Calculated properties

HfI4 adsorbed on single-layer MoS2 without a substrate, coverage 0.72 per nm², intact
functional: r2SCAN+rVV10
minimum nonbonded I(ads)···S(surf) distance: 3.86 Å
largest change in Hf-I bond length on adsorption: 0.003 Å